First-principles data

Compound & Case & Method & Remark & Thermodynamically stable charge state for E$_F$ at the In$_{0.5}$Ga$_{0.5}$As valence band maximum [e] & Equilibrium charge state with E$_F$ at the conduction band edge of In$_{0.5}$Ga$_{0.5}$As [e] \\
\hline
an As vacancy near the interface of Al2O3 on In0.5Ga0.5As(110) & 5.0 Å into the In0.5Ga0.5As from interface 1, the upper (110) face of In0.5Ga0.5As against Al2O3, at a site bonded to 2 Ga + 2 In & HISS & one site in one model; shallow levels aren't counted; includes a wider rearrangement of the stack & 1 & -1 \\